Simulation summary

[r²SCAN+rVV10] (001)-oriented polar orthorhombic Hf0.5Zr0.5O2 (space group Pca2_1) between short-circuited (111)-oriented molybdenum electrodes, 8 cation planes thick, ordered alloy, bcc Mo strained to fit the film, abrupt single-domain model, polarization counted from cubic fluorite, at the interface that the polarization points away from (remark: not checked against measurements; the electrode is strained by up to 6.3%; an electrode reconstructed): areal density of O(film)–Mo(electrode) contacts = 11.4 per nm², smallest interatomic separation between film-side O and electrode-side Mo = 1.94 Å, avg. contact length, film O to electrode Mo = 2.13 Å, areal density of Hf(film)–Mo(electrode) contacts = 8.8 per nm², smallest interatomic separation between film-side Hf and electrode-side Mo = 3.22 Å, avg. contact length, film Hf to electrode Mo = 3.65 Å